Computed values

In3Zr5 in Fmmm, (110)-oriented surface, 10.2 Å film | HSE12 (remark: doubtful: it includes the strain energy of another functional's geometry) | E_surf 1.52 J/m2
Ru5Pt in P-6m2, (11-20) surface, 4.1 Å film | HSE06 (remark: doubtful: it includes the strain energy of another functional's geometry) | E_surf 3.13 J/m2
Bi2InS4I in C2/m, (010) surface, 5.9 Å film | r2SCAN | E_surf 0.48 J/m2
Al4GaP3As2 in Cm, (010) surface, 7.8 Å film | r2SCAN | E_surf 0.93 J/m2